According to rev-vdW-DF2, BF* + * → B* + F* on Pt(111), with * a surface site has a B-F distance in the transition state (breaking bond) of 2.46 Å, a magnitude of the transition state's imaginary frequency (rigid slab) of 87 cm-1, a net Bader charge on the adsorbate in the transition state of 0.32 e and a zero-point correction to the forward barrier of -0.03 eV.